First-principles data

amorphous phase of In-Ga-Zn-O with 2:3:1 cation stoichiometry, In atom (with a share of the trapped electrons; neighbours O at 2.13, 2.23, 2.24, 2.31 and 2.60 Å; nearest metal Ga at 2.76 Å; 2.87 Å from the defect) at an O vacancy holding one H (charge -1; as H on metal; the missing O was bonded to 2 In, 1 Ga and 1 Zn; nearest metals In at 2.1 Å, Zn at 2.1 Å, Ga at 2.3 Å, In at 2.9 Å and Ga at 3.4 Å); r2SCAN meta-GGA (remark: not checked against measurements; a learned potential made the glass; it may ionize in a larger cell; metals trap two of the electrons, and in HSE06 such forms are almost never as stable as charge +1; without the cell's charged background, about 0.2 eV higher per unit of positive charge; with the core hole its sign may differ); initial-state ΔBE(In 1s) vs. the In mean in the defect-free film: 0.27 eV; change in the atom's initial-state In 1s binding energy on introducing the defect: 0.04 eV
hexagonal La2O3 [P-3m1, #164], complex of germanium at the lanthanum position and a missing lanthanum atom, charge -2, atom: Ge with 4 O at 1.76 to 1.80 Å, part of the defect; HSE06 ΔSCF on r2SCAN geometries (remark: such values missed their lab check); Ge 2p core-level binding energy shift relative to substitutional Ge on the La site in charge state +1: -0.52 eV
interstitial O in amorphous In-Zn oxide (In:Zn = 1:5); HSE06 (relaxed in HSE06) (remark: a learned potential made the glass; not checked against measurements, and a related check on crystals missed); site-to-site standard deviation of the effective correlation energy U: 0.31 eV
(101) face of alpha-cristobalite SiO2 carrying 4.9 hydroxyls per square nanometre as single silanols, C atom (in C13H17Hf; bonded to H, 2 C and Hf; one of 8 alike) of the adsorbed product of the step O-H* + Hf(MeCp)2Me(OMe) → O-Hf(MeCp)2Me* + MeOH, coverage = 0.61/nm2; r2SCAN ΔSCF on r2SCAN+rVV10 geometries (remark: not checked against measurements; the product may have lower forms); core-level C 1s binding-energy shift (relative to C bonded to H, 2 C and Hf in gaseous Hf(MeCp)2Me(OMe), a mean over 4 such atoms): 0.25 eV; initial-state part of the C 1s shift (relative to C bonded to H, 2 C and Hf in gaseous Hf(MeCp)2Me(OMe), a mean over 4 such atoms): 0.78 eV; final-state (screening) part of the C 1s shift (relative to C bonded to H, 2 C and Hf in gaseous Hf(MeCp)2Me(OMe), a mean over 4 such atoms): -0.53 eV
unpassivated Si(100) reconstructed into asymmetric dimers with p(2×2) periodicity, band of the C-C stretch of CH3 bonded to C (mixed with the rock of CH3 bonded to C; the highest in wavenumber of 3 such; 3 modes per cell) at the reacting site after the step Hf(NEtMe)4 → Hf(NEtMe)3* + NEtMe*, cell covering 1.2 square nanometres; DFT (PBEsol) (remark: the product may have lower forms); ⟨d⟩ of the stretching bonds: 1.519 Å
clean Pt(111), surface Pt atom (bonded to 9 Pt, and to N of the adsorbate; 0.2 Å above the adsorbate-free surface's top heavy atom) beside intact adsorbed SiMe3(NMe2), coverage = 0.94/nm2; r2SCAN on r2SCAN+rVV10 geometries; Pt Bader charge (ground state): 0.10 e; Bader charge on Pt in the core-hole state, including the charge of the hole: 0.12 e
interstitial Sb in amorphous Ni50Ta50, relaxed from the largest voids, site-averaged; r2SCAN meta-GGA (remark: not checked against measurements; a learned potential made the glass; other atoms move most in some hops); solution energy at the saddle point of the lowest-barrier hop, relative to bulk Sb: 2.58 eV
Pb on Se's site in free-standing monolayer 2H-MoSe2; dielectric-dependent range-separated hybrid r2SCAN; q at EF = E_VBM + Eg/2: 0.00 e; upper limit of the stable charge-state range: 1 e; lower end of the range of stable charges: -1 e
O vacancy near the amorphous HfO2/amorphous Al2O3 interface, 0.9 Å from interface 1 in a-Al2O3, coordinated by 2 Al and 1 Hf; HISS (remark: one site in one model; a metastable level in HSE06; a lower structure may be missing; the same calculation in HSE06 missed its lab check); Fermi level above the amorphous HfO2 VBM at which charge states +2 and +1 have equal formation energy: 4.61 eV
antiparallel bilayer of GaSe-type AlSe on PtSe2 in AbC CbbC stacking, registry given bottom first, anions in caps, strained to a shared lattice constant a; optB86b-vdW (remark: not checked against measurements; sensitive to the choice of valence shells); energy relative to AbC AccA stacking: 80.23 meV per unit cell; vertical separation between the closest atomic planes of neighboring layers: 3.796 Å
GaSb [F-43m], Cu on Ga's site at the Sb core of the 90° Shockley partial, Burgers vector 1/6⟨112⟩, line along ⟨110⟩, glide plane (111), core structure: glide set, with the double-period reconstruction, one defect per 17.3 Å of line; HSE06 on r2SCAN geometries (remark: the same calculation in r2SCAN missed its lab check in Si; includes the potential of a charged line, which depends on the cell; an electronic state is unsure); defect–dislocation binding energy at EF = EV + 0.1 eV, positive for attraction: 0.83 eV; defect–dislocation binding energy at EF = EV + 0.58 eV, positive for attraction: 0.91 eV
HfZrO4 [Pc], Al on Hf's site next to Al on Zr's site, polar orthorhombic phase, Hf and Zr in alternate (001) planes, charge -1, spin 1/2, about C1 symmetry, nucleus: O with 2 Zr at 2.00 to 2.10 Å and 1 Hf at 2.03 Å, 2.83 Å from the atom with the most spin; DD-PBE0 on HSE06 geometries (remark: this charge is never the stable one); a_iso(¹⁷O): -3.16 MHz; anisotropic ¹⁷O hyperfine coupling constant b (A∥ = a + 2b): -3.22 MHz; integrated spin magnetization in the atom's Voronoi volume: 0.016 electrons
parallel bilayer of Sb2Te3 in AbCaB CaBcA stacking, stacking written from the bottom layer up, anion sites capitalized; r2SCAN+rVV10 (remark: not checked against measurements); energy of the top of the valence band measured from the vacuum level on the upper side, at 0.04 of the distance from Γ to K: -4.843 eV; share of the VBM partial charge density in layer 1 from the bottom: 50 %; share of the VBM partial charge density in layer 2 from the bottom: 50 %; zone-center conduction-band minimum (CBM) measured from the upper-surface vacuum level: -4.241 eV; wavefunction weight on layer 1 from the bottom at the conduction band edge Ec: 50 %; wavefunction weight on layer 2 from the bottom at the conduction band edge Ec: 50 %
[Mn(H3SiO4)(H2O)5]²⁺(aq), octahedral, quintet, ligand bound by 1 O, protonated at O ×3; ligand, in any protonation state: silicate; ωB97M-V/SMD//B3LYP-D4 with 12 explicit outer waters; total charge on the outer waters from IAO population analysis: 0.79 e
gas-phase reaction MoH2Cp2 + Si(CH3)(OSiH3)3 → MoH2(CH3)Cp + Si(OSiH3)3(cyclo[CHCHCHCHCH]), second reactant: a molecular model of a methyl; surface modeled: a low-k organosilicate; ωB97M-V//ωB97X-D3(BJ) (remark: not checked against measurements); enthalpy of the singlet transition state for step 2 of 2 relative to the separated reactants at 298 K: 297.6 kJ mol⁻¹
Ga_Si near the interface of the SiO2-capped polar faces of GaN, N-face (000-1) GaN/a-SiO2 interface 2, site 1.3 Å into the SiO2, bonded to 1 N + 3 O; HISS (remark: one site in one model; a metastable level in HSE06; the same calculation in HSE06 missed its lab check); (0/-1) charge transition level above the VBM of GaN: 0.87 eV
Zn_5 cluster on 1L-MoS2, most stable structure located, not reacted with the substrate; rev-vdW-DF2 (remark: the same calculation in r2SCAN+rVV10 missed its lab check; a larger cell may hold a lower, longer shape); energy gain per atom on clustering of isolated adatoms (positive if clustering is favourable): 0.18 eV; single-atom removal energy, referenced to an isolated adatom on the surface: 0.29 eV; formation energy per atom with respect to bulk metal: 0.77 eV; cohesive energy per atom of the adsorbed cluster, including its bonding to the surface, vs. free atoms (positive = bound): 0.34 eV; energy required to break up into separate 3- and 2-atom clusters on the surface: 0.37 eV
amorphous indium silicon oxide (In:Si = 14:1 in atomic ratio) with interstitial hydrogen, 152-atom model no. 2, EF = E_CBM, chemical potential from ½H2; HISS (remark: a learned potential made the glass; the activation energy is too high, to judge by measurements on In-Ga-Zn oxides); E_form,min + E_mig (long-range), charge +1: 0.26 eV
the reaction CH3OH* → CH2OH* + H* on Mo(110) precovered with 8.0 O per nm², 1.12 nm² cell; rev-vdW-DF2 (remark: this method missed its lab check on clean surfaces' barriers); activation energy from the adsorbed reactant: 1.13 eV; reverse reaction barrier with respect to separately adsorbed products: 1.10 eV; change in transition-state energy from the clean surface, with both energies relative to the gas: 0.36 eV
m-HfO2, complex of tungsten at the hafnium position and a missing oxygen atom, charge -2, spin 1, on the O site with 3 Hf at a mean 2.08 Å, about C1 symmetry, nucleus: Hf with 7 O at 2.04 to 2.25 Å, 3.83 Å from the atom with the most spin; PBEsol on HSE06 geometries (remark: hardly checked against measurements for such a metal; the ground state is unsure; the isotropic part lacks core polarization); ¹⁷⁷Hf isotropic hyperfine parameter a_iso: 7.63 MHz; axial part (A∥ − A_iso)/2 of the ¹⁷⁷Hf hyperfine tensor: -0.31 MHz
W [Im-3m], step along [010] on the (100) surface, unreconstructed, one layer high, from the vicinal (901) surface with terraces 14.2 Å wide, for the W atom with 11 neighbours within 3.28 Å; DFT (PBEsol); outward relaxation perpendicular to the vicinal surface relative to the bulk-terminated position: 0.02 Å; average bond length change relative to bulk: -0.9 %; centre of gravity of the occupied d states referenced to the Fermi energy: -2.55 eV
N substituting for O near the a-Al2O3/a-InGaZnO4 interface, 2.5 Å from interface 1 on the amorphous InGaZnO4 side; HSE06 hybrid DFT (remark: one site in one model; shallow levels aren't counted; includes a wider rearrangement of the stack; a more oxidized form may be more stable); equilibrium charge state for EF = E_VBM of a-InGaZnO4: 5 e
4H-SiC [P6_3mc, #186], complex of magnesium at the silicon position and titanium at the silicon position, most stable geometry for each charge state; r2SCAN meta-GGA (remark: the spin is unsure; not checked against measurements); (0/−) acceptor level above the valence band: 0.39 eV; pressure coefficient of ε(0/-1) − EV: 1 meV/GPa; pressure dependence of the (0/-1) level depth below EC, d(EC − ET)/dP: 2 meV/GPa
non-crystalline SiOₓ of composition x = 1.5 (Si44O66 cell), reaction Si-O + H2 → Si-H + H-O of one molecule with one Si-O bond, for a representative 1.63 Å Si–O bond, attacked Si coordinated by 3 O and 1 Si, leaving O by 2 Si, Si–O–Si angle 146°; r2SCAN on r2SCAN+rVV10 geometries (remark: the same calculation in r2SCAN+rVV10 missed its lab check on reaction energies; the glass is a bond-switching model); net reaction energy E_rxn (reference: molecule in vacuum and empty glass matrix, negative values favorable): 1.76 eV